{"compound": "amorphous indium zinc oxide with an atomic In:Zn ratio of 2:1", "system": "O atom (bonded to 4 In; 3.55 Å from the defect) at interstitial H (charge -1; as a hydroxyl; nearest metals In at 2.5 Å, In at 2.8 Å, In at 2.8 Å, In at 3.1 Å and In at 3.4 Å)", "method": "r2SCAN meta-GGA", "remark": "such values missed their lab check; a learned potential made the glass; metals trap two of the electrons, and in HSE06 such forms are almost never as stable as charge +1; includes a lasting rearrangement of the glass", "oxygen-17 quadrupolar coupling C_Q [MHz]": -1.91, "η_Q": 0.84}
{"compound": "amorphous InGaZnO4 of low density (5.24 g/cm³)", "system": "O atom (bonded to 1 In, 1 Ga and 1 Zn at 1.87 to 2.12 Å), defect-free, quenched sample 1", "method": "HSE06 on r²SCAN geometries", "remark": "such values missed their lab check; a learned potential made the glass", "oxygen-17 quadrupolar coupling C_Q [MHz]": 4.98}